crystal  system  theory  remark  harmonic wavenumber [cm-1]  harmonic wavenumber with D in place of H [cm-1]
Si(100)-(2×1) with the dangling bond of each dimer atom saturated by H  band of the antisymmetric N-C stretch of CH3 bonded to N (mixed with the rock of CH3 bonded to N; one mode per cell) at the reacting site after the step Si-H* + Mo(NtBu)2(NMe2)2 → Si-Mo(NtBu)2(NMe2)* + HNMe2, cell area 1.2 nm²  r²SCAN+rVV10  the product may have lower forms  1173  1152